When the (10-12) surface of Sr2CaO3 [P-3m1] (ending in Sr2CaO3 over Sr2CaO3, from the bulk band edges) is calculated with HSE06, the electron affinity χ is -0.18 eV.
We ran r2SCAN on scheelite-type SrZnF4(1 1 2) (outermost layer F, subsurface 2 F, from the bulk band edges) and found that its electron affinity χ is 3.02 eV.
When rhombohedral Sb2Te3(01-111) [R-3m] (outermost layer Te (out of SbTe), subsurface Sb (out of SbTe) and Te, from the bulk band edges) is calculated with HSE06, the electron affinity χ is 4.20 eV.
We ran HSE06 on trigonal In2VTe4(0001) [P-3m1] (outermost layer Te, subsurface In, from the bulk band edges) and found that its electron affinity χ is 3.88 eV.